When CdZn4S5 (space group R3m) is calculated with PBEsol, the lowest optical phonon at the zone centre (negative if imaginary) is 37.90 cm⁻¹. We ran SevenNet-l3i5 (machine-learned potential) on FePt2Ni4 (space group R-3m) and found that its lowest optical phonon at the zone centre (negative if imaginary) is 41.38 cm⁻¹. When Ge1 Si1 W1 (space group I4mm) is calculated with SevenNet-l3i5 (machine-learned potential), the lowest optical phonon at the zone centre (negative if imaginary) is 157.1 cm⁻¹. We ran MACE-MPA-0 (machine-learned potential) on Ag1 Al3 Cu1 (space group P3m1) and found that its lowest optical phonon at the zone centre (negative if imaginary) is 77.07 cm⁻¹.